According to r2SCAN meta-GGA, CaO4Pu (space group R-3m, no. 166) has a Nv at 300 K of 3.4e+19 per cm³, an E(VB) − E(VB−1) in the spin channel of the valence-band maximum of 0.91 eV and an energy spacing ΔE between the α- and β-spin valence-band tops of 1.08 eV.
At the r2SCAN+U level, Cr3O8Te (space group P63mc, no. 186) shows a Nv at 300 K of 6.2e+20 per cm³, an E(VB) − E(VB−1) in the spin channel of the valence-band maximum of 0.00 eV and an energy spacing ΔE between the α- and β-spin valence-band tops of 1.47 eV.
At the r2SCAN meta-GGA level, Cd2F8Rh (space group C2/m, no. 12) shows a Nv at 300 K of 1.7e+21 per cm³, an E(VB) − E(VB−1) in the spin channel of the valence-band maximum of 0.26 eV and an energy spacing ΔE between the α- and β-spin valence-band tops of 0.28 eV.
According to r2SCAN+U, VP3O9 (space group Cc) has a Nv at 300 K of 8.7e+20 per cm³, an E(VB) − E(VB−1) in the spin channel of the valence-band maximum of 0.00 eV and an energy spacing ΔE between the α- and β-spin valence-band tops of 1.92 eV.
According to r2SCAN meta-GGA, BeNa3O3 (space group P21/c, no. 14) has a Nv at 300 K of 1.2e+21 per cm³, an E(VB) − E(VB−1) in the spin channel of the valence-band maximum of 0.00 eV and an energy spacing ΔE between the α- and β-spin valence-band tops of 0.21 eV.
According to r2SCAN+rVV10, Ag2PbPuBr8 (space group P-1) has a Nv at 300 K of 1.8e+20 per cm³, an E(VB) − E(VB−1) in the spin channel of the valence-band maximum of 0.17 eV and an energy spacing ΔE between the α- and β-spin valence-band tops of 0.01 eV.
At the r2SCAN+rVV10 level, GaMo4Te8 (space group F-43m, no. 216) shows a Nv at 300 K of 2e+20 per cm³, an E(VB) − E(VB−1) in the spin channel of the valence-band maximum of 0.11 eV and an energy spacing ΔE between the α- and β-spin valence-band tops of 0.15 eV.
According to r2SCAN meta-GGA, O6PbPuTi (space group P-31c, no. 163) has a Nv at 300 K of 3.2e+19 per cm³, an E(VB) − E(VB−1) in the spin channel of the valence-band maximum of 0.00 eV and an energy spacing ΔE between the α- and β-spin valence-band tops of 0.71 eV.